* Rb2PuBr4F2 in C2/m: r2SCAN+rVV10 nearest neighbours (Pu–F) 2.08 Å, nearest neighbours (Pu–Br) 2.79 Å, nearest neighbours (Rb–F) 2.88 Å
* Mg8NiSn2 in Immm: r2SCAN nearest neighbours (Mg–Ni) 2.50 Å, nearest neighbours (Mg–Mg) 2.97 Å, nearest neighbours (Mg–Sn) 3.02 Å
* YbCr2Al20 in Fd-3m: r2SCAN nearest neighbours (Cr–Al) 2.54 Å, nearest neighbours (Al–Al) 2.69 Å, nearest neighbours (Yb–Al) 3.10 Å
* Ca2SnSbN in P4/mmm: r2SCAN nearest neighbours (Sn–N) 2.32 Å, nearest neighbours (Ca–N) 2.46 Å, nearest neighbours (Ca–Sb) 3.38 Å
* YAgS2 in P-421m: r2SCAN nearest neighbours (Ag–S) 2.60 Å, nearest neighbours (Y–S) 2.76 Å
* Ba3PdAg2 in Pnma: r2SCAN nearest neighbours (Pd–Ag) 2.85 Å, nearest neighbours (Ba–Pd) 3.25 Å
* BaPa4O10 in R-3m: r2SCAN nearest neighbours (Pa–O) 2.03 Å, nearest neighbours (Ba–O) 2.64 Å
* PuMoO6 in P21/c: r2SCAN+U nearest neighbours (Pu–O) 1.73 Å, nearest neighbours (Mo–O) 1.76 Å
* CrMnFeAs in F-43m: r2SCAN nearest neighbours (Cr–As) 2.55 Å, nearest neighbours (Cr–Mn) 2.55 Å, nearest neighbours (Mn–Fe) 2.55 Å
* Co2RuGaC in P4/mmm: r2SCAN nearest neighbours (Co–C) 1.87 Å, nearest neighbours (Ru–C) 1.99 Å, nearest neighbours (Ru–Ga) 2.65 Å
* Y2Cu2Se in R-3m: r2SCAN nearest neighbours (Cu–Cu) 2.34 Å, nearest neighbours (Y–Cu) 2.97 Å, nearest neighbours (Y–Se) 2.97 Å
* Y3Ga2 in P4/mbm: r2SCAN nearest neighbours (Ga–Ga) 2.58 Å, nearest neighbours (Y–Ga) 3.07 Å
* BaAg2RuCl8 in P-1: r2SCAN+rVV10 nearest neighbours (Ru–Cl) 2.32 Å, nearest neighbours (Ag–Cl) 2.55 Å, nearest neighbours (Ba–Cl) 3.13 Å
* K2CeThTe4 in P2/m: r2SCAN+rVV10 nearest neighbours (Th–Te) 3.16 Å, nearest neighbours (Ce–Te) 3.22 Å, nearest neighbours (K–Te) 3.45 Å
* FePaF6 in Immm: r2SCAN+U nearest neighbours (Fe–F) 2.05 Å, nearest neighbours (Pa–F) 2.19 Å
* CsHgNpTe3 in Cmcm: r2SCAN+rVV10 nearest neighbours (Hg–Te) 2.79 Å, nearest neighbours (Np–Te) 3.18 Å, nearest neighbours (Cs–Te) 3.81 Å
* Ta2V4C3S3 in C2/c: r2SCAN nearest neighbours (V–C) 2.09 Å, nearest neighbours (Ta–C) 2.12 Å, nearest neighbours (V–S) 2.51 Å
* AlTaVO6 in P42nm: r2SCAN+U nearest neighbours (Al–O) 1.90 Å, nearest neighbours (V–O) 1.91 Å, nearest neighbours (Ta–O) 1.94 Å
* TiFe4Pt in F-43m: r2SCAN nearest neighbours (Fe–Fe) 2.39 Å, nearest neighbours (Fe–Pt) 2.81 Å, nearest neighbours (Ti–Fe) 2.81 Å
* HoMg2 in P63/mmc: r2SCAN nearest neighbours (Mg–Mg) 2.93 Å, nearest neighbours (Ho–Mg) 3.51 Å
* NbCrB2 in Amm2: r2SCAN nearest neighbours (B–B) 1.80 Å, nearest neighbours (Cr–B) 2.24 Å, nearest neighbours (Nb–B) 2.33 Å
* Ti3SnO in Cmcm: r2SCAN nearest neighbours (Ti–O) 2.09 Å, nearest neighbours (Ti–Sn) 2.78 Å
* V2FeB2 in Immm: r2SCAN nearest neighbours (B–B) 1.73 Å, nearest neighbours (Fe–B) 2.08 Å, nearest neighbours (V–B) 2.25 Å
* Hf2PtGa2 in P4/mbm: r2SCAN nearest neighbours (Ga–Ga) 2.46 Å, nearest neighbours (Pt–Ga) 2.51 Å, nearest neighbours (Hf–Ga) 2.73 Å